Calculated properties

According to HSE06 on r2SCAN geometries, an O atom (bonded to 1 Ga and 3 Zn; 2.89 Å from the defect) at an O vacancy (charge +2; the missing O was bonded to 1 Ga and 2 Zn; nearest metals Zn at 2.0 Å, Ga at 2.0 Å, Zn at 2.5 Å, Zn at 3.2 Å and Ga at 3.2 Å) in amorphous Ga-Zn mixed oxide with a molar Ga-to-Zn ratio of 1:5 (remark: such values missed their lab check; a learned potential made the glass) has a C_Q (e²qQ/h) of ¹⁷O of -3.27 MHz.

At the LAK on r2SCAN geometries level, an O atom (bonded to 3 In at 2.04 to 2.10 Å) in non-crystalline In–Ga–Zn oxide with [In]:[Ga]:[Zn] = 4:1:1 (quenched structure 3, no defects) (remark: such values missed their lab check; a learned potential made the glass) shows a C_Q (e²qQ/h) of ¹⁷O of 4.45 MHz.

At the HSE06 on r2SCAN geometries level, an O atom (neighbours Ga at 1.84 Å (which has 3 O), Ga at 1.87 Å (4 O), In at 2.34 Å (5 O); 2.59 Å from the defect) at an O vacancy holding two H (charge 0; as two H on metals; the missing O was bonded to 2 In, 1 Ga and 1 Zn; nearest metals In at 2.0 Å, Ga at 2.3 Å, In at 2.5 Å, Zn at 2.5 Å and Zn at 3.4 Å) in a-InGaZnO4 at a low density of 4.75 g/cm³ (remark: such values missed their lab check; a learned potential made the glass) shows a C_Q (e²qQ/h) of ¹⁷O of 5.36 MHz and an asymmetry parameter η of the electric field gradient tensor of 0.42.

According to DFT (r2SCAN), an O atom (bonded to 2 Ga and 1 Zn at 1.84 to 2.01 Å) in non-crystalline In–Ga–Zn oxide with [In]:[Ga]:[Zn] = 1:3:2 (quenched structure 1, no defects) (remark: such values missed their lab check; a learned potential made the glass) has a C_Q (e²qQ/h) of ¹⁷O of 6.24 MHz and an asymmetry parameter η of the electric field gradient tensor of 0.46.

According to LAK on r2SCAN geometries, an O atom (bonded to 2 In and 1 Ga; 2.68 Å from the defect) at an O vacancy holding two H (charge 0; as two H on metals; the missing O was bonded to 1 In and 2 Ga; nearest metals Ga at 1.8 Å, In at 2.1 Å, Ga at 2.9 Å, Ga at 3.0 Å and Ga at 3.3 Å) in amorphous In-Ga oxide (In:Ga = 1:1) (remark: such values missed their lab check; a learned potential made the glass; includes a lasting rearrangement of the glass) has a C_Q (e²qQ/h) of ¹⁷O of 4.02 MHz.

At the HSE06 on r2SCAN geometries level, an O atom (bonded to 4 In; 3.90 Å from the defect) at interstitial H (charge +1; as a hydroxyl; nearest metals In at 2.6 Å, In at 2.6 Å, In at 3.0 Å, In at 3.1 Å and In at 3.2 Å) in non-crystalline In–Ga–Zn oxide with [In]:[Ga]:[Zn] = 10:1:1 (remark: such values missed their lab check; a learned potential made the glass; includes a lasting rearrangement of the glass) shows a C_Q (e²qQ/h) of ¹⁷O of -4.03 MHz.

According to HSE06 on r2SCAN geometries, an O atom (bonded to 4 In; 3.77 Å from the defect) at interstitial H (charge -1; as a hydroxyl; nearest metals Ga at 2.4 Å, Ga at 2.7 Å, In at 2.7 Å, Ga at 2.8 Å and Ga at 3.1 Å) in non-crystalline In–Ga–Zn oxide with [In]:[Ga]:[Zn] = 2:1:1 (remark: such values missed their lab check; a learned potential made the glass; the structure isn't a minimum in HSE06; it may ionize in a larger cell; metals trap two of the electrons, and in HSE06 such forms are almost never as stable as charge +1) has a C_Q (e²qQ/h) of ¹⁷O of -2.36 MHz.

According to LAK on r2SCAN geometries, an O atom (bonded to 4 In; 3.19 Å from the defect) at an O vacancy holding one H (charge -1; as H on metal; the missing O was bonded to 3 In; nearest metals In at 1.5 Å, In at 2.1 Å, In at 2.4 Å, Zn at 2.4 Å and In at 3.6 Å) in amorphous In-Zn mixed oxide with a molar In-to-Zn ratio of 2:1 (remark: such values missed their lab check; a learned potential made the glass; it may ionize in a larger cell; metals trap two of the electrons, and in HSE06 such forms are almost never as stable as charge +1; includes a lasting rearrangement of the glass) has a C_Q (e²qQ/h) of ¹⁷O of -1.57 MHz.